formula, symmetry, case, method, remark, result
"gallium zinc oxide (amorphous, 1 Ga per 1 Zn)", -, "Ga atom (bonded to 4 O; to 5 O without the defect; 2.56 Å from the defect) at an O vacancy (charge +2; the missing O was bonded to 2 Ga and 2 Zn; nearest metals Ga at 2.2 Å, Zn at 2.4 Å, Zn at 2.5 Å, Ga at 2.6 Å and Ga at 3.2 Å)", r2SCAN, "not checked against measurements; a learned potential made the glass; without the cell's charged background, about 0.2 eV higher per unit of positive charge; with the core hole its sign may differ", initial-state Ga 1s binding-energy shift (relative to its element's mean in the defect-free film) 0.40 eV; initial-state Ga 1s binding-energy shift (relative to the same atom without the defect) 0.33 eV
Ga on As's site near the interface of Al2O3 on As-terminated GaAs(001), -, "1.5 Å into the GaAs from interface 2, the lower As-terminated (001) face of GaAs against Al2O3, at a site bonded to 1 Al + 1 As + 2 Ga", r2SCAN, one site in one model; a metastable level in HSE06; includes a wider rearrangement of the stack; not converged with the cell's size; the same calculation in HSE06 missed its lab check, transition level above valence band of GaAs (+2/+1) 0.00 eV; transition level above valence band of GaAs (+1/0) 0.15 eV
nitrogen substituting for oxygen near the interface of amorphous HfO2 on amorphous In3GaZn2O8, -, "d = 0.5 Å from interface 1 into a-HfO2, first shell 2 Hf / 1 In / 1 Zn", HSE06, one site in one model; includes a wider rearrangement of the stack; not converged with the cell's size; this method missed its lab check, transition level above valence band of amorphous HfO2 (+4/-1) 1.82 eV; transition level below conduction band of amorphous HfO2 (+4/-1) 3.74 eV
W on Zn's site with added H near the interface of amorphous Al2O3 on amorphous InGaZn4O7, -, 2.7 Å into the amorphous InGaZn4O7 from interface 1, HISS, one site in one model; includes a wider rearrangement of the stack; an unsure charge correction; not checked against measurements, passivation reaction energy (negative if exothermic) exchanging atoms with H2 molecules (Fermi level at mid-gap of amorphous InGaZn4O7) -1.75 eV
reaction TiCpCl3(g) + 7/6 Si3H8(g) → TiSi2(s) + 3/2 SiCl2(g) + 5/2 C2H4(g) + 13/6 H2(g), -, -, RPBE//rev-vdW-DF2, "this method missed its lab check, putting depositions too far uphill", electronic reaction energy 2.04 eV; reaction free energy with each gas at 1 bar (200 °C) -0.34 eV; reaction free energy with each gas at 1 bar (300 °C) -0.84 eV; reaction free energy with each gas at 1 bar (400 °C) -1.34 eV
alpha-quartz SiO2, P3221, "N on the O site neighboring N on the O site, ground-state configuration in each charge state", HSE06, the supercell may bias an open shell's anisotropy; depends on the cell's size; not checked against measurements, "lowest principal value of the elastic dipole (positive if it expands the crystal) (charge +1, Fermi level at the valence band top) -16.6 eV; middle principal value of the elastic dipole (positive if it expands the crystal) (charge +1, Fermi level at the valence band top) -8.8 eV; highest principal value of the elastic dipole (positive if it expands the crystal) (charge +1, Fermi level at the valence band top) 2.2 eV"
"non-crystalline Si2N2O with 1.7 NH2, 3.4 OH and 3.4 NH terminations per nm²", -, "C atom (in CH3O3S, which has no bond to the surface; bonded to 3 H and S) of reacted MeSO3H (split into CH3O3S (with no bond to the surface) and H (on N)), θ = 0.85 nm⁻²", HSE06 ΔSCF on r2SCAN+rVV10 geometries, "its lab check passed, but had no case like this; one small patch, and a learned potential made the glass; the surface is metastable, as it has a lower form; other products may be lower", "core-level C 1s binding energy (from the vacuum level of the adsorbate-free surface, calibrated to one measured line) 290.19 eV"
monoclinic HfO2, P21/c, "Si on Hf's site next to Y on Hf's site, charge 0, spin 1/2, about C1 symmetry, nucleus: Si with 5 O at 1.67 to 1.84 Å, part of the defect, 2.95 Å from the atom with the most spin", HSE06, "a lower, rearranged state exists; the isotropic part lacks core polarization", isotropic ²⁹Si hyperfine coupling a 17.7 MHz; axial ²⁹Si hyperfine coupling b (A∥ = a + 2b) -0.37 MHz